Li2Ni4TiO8 (No. 2) | DFT (r2SCAN) | E_f -1.80 eV/atom
PrPt2Al5 (No. 71) | DFT (r2SCAN) | E_f -0.95 eV/atom
Cs3ReO5 (No. 63) | DFT (r2SCAN) | E_f -1.98 eV/atom
Yb2ScTaO6 (No. 225) | DFT (r2SCAN) | E_f -3.31 eV/atom
Na2InBi (P4/mmm) | DFT (r2SCAN) | E_f -0.30 eV/atom
V2B2As (No. 65) | DFT-PBE | E_f -0.38 eV/atom
Th2USb2As3 (No. 129) | DFT (r2SCAN) | E_f -1.14 eV/atom
beta-Fe2O(PO4) (No. 141) | hybrid DFT (HSE06) | E_f -2.05 eV/atom
NbMo3O11 (Cm) | DFT (r2SCAN) | E_f -2.26 eV/atom
beta-Nb2C (No. 162) | r2SCAN+rVV10 | E_f -0.58 eV/atom [observed: Nb2C (phase not stated): formation enthalpy -195 kJ/mol (298 K)]
V4Zn2O (P4/mmm), no spin | DFT (r2SCAN) | E_f -0.52 eV/atom
K2AuBr4 (No. 123) | DFT (r2SCAN) | E_f -1.23 eV/atom
BaFeO2F (No. 28) | DFT (r2SCAN) | E_f -2.67 eV/atom
AgPd2Br5 (No. 15) | r2SCAN+rVV10 | E_f -0.36 eV/atom
SrSnN2 (No. 166) | DFT (r2SCAN) | E_f -0.40 eV/atom
Cs2ThMoO6 (No. 225) | DFT (r2SCAN) | E_f -2.60 eV/atom
Ni2PdBr6 (P2/m) | r2SCAN+rVV10 | E_f -0.58 eV/atom
Ba2GdRuO6 (Fm-3m) | DFT (r2SCAN) | E_f -2.70 eV/atom
KLaMn4As4 (No. 123) | DFT (r2SCAN) | E_f -0.81 eV/atom
NaFe3O5 (No. 9) | DFT-PBE | E_f -1.38 eV/atom
Ti2TcBe (No. 225) | DFT (r2SCAN) | E_f -0.35 eV/atom
DyMg3 (No. 194) | DFT-PBE | E_f -0.07 eV/atom
Ge(SeO3)2 (Pa-3) | DFT (r2SCAN) | E_f -1.12 eV/atom
Ag3Cu4F12 (No. 107) | DFT (r2SCAN) | E_f -1.55 eV/atom